Calculated properties

With rev-vdW-DF2, we obtain for NbPtSe2Te2 (space group P2/m) a calculated E_gap of 0.00 eV.
With HSE03, we obtain for Mg2CuZnO4 (space group P4/mmm) (at the lattice parameters of Mg2CdZnO4) a calculated E_gap of 0.00 eV.
With DFT-PBE, we obtain for Sn2GeSiO8 (space group P2/m) ((001) biaxial strain, ε_∥ = +2.25%, ε_⊥ = 0) a calculated E_gap of 0.65 eV.
Calculations on a free-standing 2D crystal of Mo2SSe3 (isotropic in-plane strain of +1.5%) with DFT-r2SCAN yield a calculated E_gap of 1.33 eV.